Compound	Case	Method	Remark	Defect formation energy of the vacancy (chemical potential from O2 at 0 K, no correction applied) [eV]
short-circuited Ru(0001)/Pca2_1-Hf0.5Zr0.5O2(111)/Ru(0001) heterostructure	6 cation planes thick, ordered alloy, hcp Ru strained to fit the film, abrupt single-domain model, polarization counted from cubic fluorite, polarized from bottom to top, with one O vacancy in the outermost layer at the top interface, one per 45 Å², neutral cell	PBEsol on r2SCAN+rVV10 geometries	not checked against measurements	3.78
MFM capacitor at V = 0 (film: Pca21 Hf0.5Zr0.5O2 (001), both electrodes: TiN (111) with Ti termination)	8 cation planes thick, ordered alloy, rock-salt TiN strained to fit the film, abrupt single-domain model, polarization counted from cubic fluorite, polarized from bottom to top, with one O vacancy between cation planes 4 and 5 from the bottom, on a site that is threefold in the bulk, one per 79 Å², neutral cell	PBEsol with a finer k-mesh on r2SCAN+rVV10 geometries	not checked against measurements; the film became distorted at an interface	6.37
short-circuited Mo(110)/Pca2_1-Hf0.5Zr0.5O2(001)/Mo(110) heterostructure	8 cation planes thick, ordered alloy, bcc Mo strained to fit the film, abrupt single-domain model, polarization counted from cubic fluorite, polarized from bottom to top, with one O vacancy between cation planes 5 and 6 from the bottom, on a site that is threefold in the bulk, one per 79 Å², neutral cell	PBEsol with a finer k-mesh on r2SCAN+rVV10 geometries	not checked against measurements; the defect is spread over several sites	6.09